r²SCAN gives Al1 Co1 Pt2 in P4/mmm, tetragonal (remark: doubtful: the run may have ended in a false, metastable or unconverged electronic or spin state) a cell length a of 3.918 Å and a lattice parameter c of 3.604 Å. r²SCAN predicts that a Pt dopant on a Si site in gamma-Nb$_5$Si$_3$ (8.33% Pt substitution) has a cell length a of 7.573 Å, a lattice parameter c of 5.245 Å, an average distance from the dopant site to its 11 nearest neighbors of 2.796 Å and a change in average atomic volume of 0.725 %. r²SCAN predicts that a Te dopant on an As site (site 3 of 3) in ordered InP$_{0.25}$As$_{0.75}$ in P222$_1$, orthorhombic (site fraction 1/12) has a cell length a of 6.113 Å, a unit-cell edge length b of 12.20 Å, a lattice parameter c of 6.116 Å, an average distance from the dopant site to its 4 nearest neighbors of 2.895 Å and a change in average atomic volume of 2.643 %. r²SCAN predicts that Ir substituting for Cd in CdCN2 in R-3m (1 in 8) has a cell length a of 3.516 Å, a lattice parameter c of 14.46 Å and a change in average atomic volume of -2.349 %. r²SCAN predicts that an Al dopant on a Ga site in Ga1 Zn1 Zr4 in I422, tetragonal (site fraction 1/4) has a cell length a of 6.952 Å, a lattice parameter c of 5.015 Å, an average distance from the dopant site to its 2 nearest neighbors of 2.507 Å and a change in average atomic volume of 0.347 %. r²SCAN predicts that a C dopant on a N site (next to 6 Hf) in Hf4 N6 Ti1 Zr1 in P$\bar{1}$, triclinic (site fraction 1/12) has a cell length a of 3.193 Å, a unit-cell edge length b of 5.527 Å, a lattice parameter c of 8.412 Å, an average distance from the dopant site to its 6 nearest neighbors of 2.255 Å and a change in average atomic volume of 0.641 %. GGA-PBEsol gives Ge2 Ir2 Pr1 in P4/nmm, tetragonal a cell length a of 4.220 Å, a lattice parameter c of 10.04 Å, a density of 12.46 g/cc, a mean nearest-neighbour (NN) spacing of 2.597 Å and a shortest nearest-neighbor distance of 2.411 Å. Experimentally, it has a = 4.235, c = 10.057 Å (CaBe2Ge2 type). r²SCAN predicts that Cr1 Mn1 Ru1 Sb1 in F$\bar{4}$3m, cubic has a cell length a of 6.331 Å. r²SCAN predicts that Al9 Ca2 La1 in R$\bar{3}$m, rhombohedral has a cell length a of 5.653 Å and a lattice parameter c of 26.65 Å. r²SCAN predicts that Ta substituting for V in VRh3 in Pm-3m (1 in 8) has a cell length a of 3.786 Å, an average distance from the dopant site to its 12 nearest neighbors of 2.710 Å and a change in average atomic volume of 0.973 %. r²SCAN gives a Sn dopant on a Nb site in C1 Cr1 N1 Nb1 in R3m, rhombohedral (site fraction 1/7) a cell length a of 3.100 Å, a lattice parameter c of 14.72 Å, an average distance from the dopant site to its 6 nearest neighbors of 2.207 Å and a change in average atomic volume of 1.416 %. r²SCAN gives Co2 Hf1 P2 in P$\bar{3}$m1, trigonal a cell length a of 3.648 Å, a lattice parameter c of 5.931 Å, a density of 8.702 g/cc, a mean nearest-neighbour (NN) spacing of 2.266 Å and a shortest nearest-neighbor distance of 2.170 Å. r²SCAN gives ordered W$_{2.5}$Mo$_{0.5}$Al in P$\bar{4}$m2, tetragonal a cell length a of 4.978 Å and a lattice parameter c of 4.946 Å. r²SCAN gives a vanadium dopant on a Hf site in ordered Hf$_{0.5}$Ti$_{1.5}$Al in P$\bar{3}$m1, trigonal (site fraction 1/6) a cell length a of 4.587 Å, a lattice parameter c of 5.609 Å, an average distance from the dopant site to its 14 nearest neighbors of 2.941 Å and a change in average atomic volume of -1.314 %. GGA-PBEsol gives AlO in Immm a cell length a of 3.223 Å, a unit-cell edge length b of 3.741 Å, a lattice parameter c of 8.321 Å, a density of 2.846 g/cc, a mean nearest-neighbour (NN) spacing of 1.893 Å and a mean Al–neighbor distance (4 nearest neighbors) of 1.926 Å. r²SCAN predicts that an In dopant on a Mg site in ordered Mg$_{0.25}$Zn$_{0.75}$S in Pmm2, orthorhombic (site fraction 1/4) has a cell length a of 3.862 Å, a unit-cell edge length b of 7.803 Å, a lattice parameter c of 5.500 Å, an average distance from the dopant site to its 4 nearest neighbors of 2.628 Å and a change in average atomic volume of 2.055 %. r²SCAN gives a Sn dopant on an Al site in Al2 Ga1 In1 N4 in I$\bar{4}$2m, tetragonal (site fraction 1/8) a cell length a of 4.617 Å, a lattice parameter c of 9.147 Å, an average distance from the dopant site to its 4 nearest neighbors of 2.099 Å and a change in average atomic volume of 3.320 %. r²SCAN predicts that V substituting for Ti in Heusler TiCo2Al in Fm-3m (1 in 8) has a cell length a of 5.791 Å, an average distance from the dopant site to its 8 nearest neighbors of 2.468 Å and a change in average atomic volume of -0.432 %. r²SCAN predicts that ordered ZnS$_{0.5}$Te$_{0.5}$ in R3m, rhombohedral has a cell length a of 4.074 Å and a lattice parameter c of 39.97 Å. r²SCAN gives Au2 Ga2 Sn1 Sr1 in P$\bar{3}$m1, trigonal a cell length a of 4.494 Å, a lattice parameter c of 7.767 Å, a density of 9.043 g/cc, a mean nearest-neighbour (NN) spacing of 2.796 Å and a shortest nearest-neighbor distance of 2.604 Å. r²SCAN gives a Ti dopant on a Zr site (8-fold site) in Pb3 Te1 Zr5 in P6$_3$/mcm, hexagonal (site fraction 1/20) a cell length a of 8.833 Å, a lattice parameter c of 6.170 Å, an average distance from the dopant site to its 8 nearest neighbors of 3.082 Å and a change in average atomic volume of -0.585 %. r²SCAN gives Ir substituting for Co (next to 4 Al and 4 Co) in Co3Al in Fm-3m (1 in 24) a cell length a of 5.682 Å, an average distance from the dopant site to its 8 nearest neighbors of 2.523 Å and a change in average atomic volume of 1.418 %. r²SCAN gives a Ca dopant on a La site (15-fold site) in La4 Pd2 Sn5 in C2/m, monoclinic (site fraction 1/12) a cell length a of 14.70 Å, a unit-cell edge length b of 4.678 Å, a lattice parameter c of 11.31 Å, an average distance from the dopant site to its 15 nearest neighbors of 3.608 Å and a change in average atomic volume of -0.377 %. HSE gives Al2 O7 Rb2 Sb2 in P$\bar{3}$m1, trigonal a cell length a of 5.693 Å and a lattice parameter c of 8.507 Å.